Computed values

SrW$_4$O$_{12}$ (Im$\bar{3}$m, no. 229) was studied in DFT-HSE06, where its calculated VBM–CBM gap equals 0.0 eV.

AgInSeS (I2$_1$2$_1$2$_1$, no. 24) was studied in r2SCAN+rVV10, where its magnetization M equals 0.0 μ_B/atom.

Within Boltzmann equation in the hybrid HSE06, with Sb's mass set to 74.9, CuAl$_3$Sb$_2$Se$_2$ (P$\bar{4}$m2, no. 115) (temperature: 300, grain: 20, mass of: Sb, mass: 74.9) is found to have a direction-averaged κ$_L$ (20 nm grains, 300 K, HSE06 phonon BTE, one element's mass modified) of 1.87 W/(m K).

CoTe (cobalt(II) telluride) (P6$_3$/mmc, no. 194) was studied in DFT-r2SCAN, where its largest local moment equals 1.53 μB, its volume magnetization μ$_{0M}$ equals 0.00 T, its absolute value of the spin polarization at E$_F$ equals 0.00 % and its energy gain of the FM state over the most stable alternative spin configuration equals -10 meV per magnetic atom.

wurtzite-stannite copper cadmium germanium sulfide (Pmn2$_1$, no. 31) was studied in AMSET without the carriers' screening of phonons (r2SCAN's bands fitted to HSE06's, with spin-orbit coupling), where its fraction of hole scattering due to polar phonons in the pure crystal at 300 K equals 94 %, its AMSET peak σS² along the most favorable axis divided by σS² along the least favorable axis at equal p-type doping and 300 K equals 1.8, its maximum p-type power factor along the best axis at 300 K from AMSET equals 11.7 μW/(cm K²), its AMSET-predicted p-type electrical conductivity at a carrier density of 10¹⁹ cm⁻³ and T = 300 K equals 33 S/cm and its μ$_h$ (p = 10¹⁹ cm⁻³, 300 K, AMSET) equals 21 cm2/V·s.

Ti(SeO3)2 (P21/c) was studied in DFT-r2SCAN, where its r2SCAN Boltzmann-transport lattice thermal conductivity κ$_l$ along the best-conducting direction at 300 K equals 1.83 W/(m K).

Within r2SCAN+rVV10, BaSc$_2$O$_2$ (I4/mmm, no. 139) is found to have a calculated VBM–CBM gap of 0.0 eV.

Within optB86b-vdW, YSb$_3$Te$_6$ (R3m, no. 160) is found to have an E$_f$ of -0.4 eV per atom.

Within r2SCAN, for the best-conducting or the mean polarisation, TaRhP (Pnma, no. 62) (remark: above a zero of ε1 at 0.80 eV that is too damped to count) is found to have a lowest plasmon resonance energy (max-conductivity or avg. polarization) of 23.09 eV.

Within HSE06, on the structure from r2SCAN+U+rVV10, Gd$_2$W$_4$O$_{15}$ (P$\bar{1}$, no. 2) is found to have an electronic dielectric constant of 3.72.

Within DFT-r2SCAN, Ba$_2$SiTe$_4$ (P2$_1$, no. 4) is found to have a bulk elastic modulus of 21 GPa.

Within DFT-r2SCAN, the HfZnGa (10$\bar{1}$1) surface (P$\bar{6}$m2, no. 187) is found to have a surface energy σ of 1.7 J m-2.